| Compound | Case | Theory | Remark | (+1/0) charge transition level above the VBM of 4H-SiC [eV] | (0/-1) charge transition level above the VBM of 4H-SiC [eV] |
|---|---|---|---|---|---|
| interstitial H near the interface of nitrided SiO2 on 4H-SiC(11-20) | 3.8 Å into the 4H-SiC from interface 2, bonded to 1 C + 1 Si at charge +1, bonded to 3 Si at charge -1 | DFT (r2SCAN) | one site in one model; a metastable level in HSE06; the same calculation in HSE06 missed its lab check | 1.99 | 0.80 |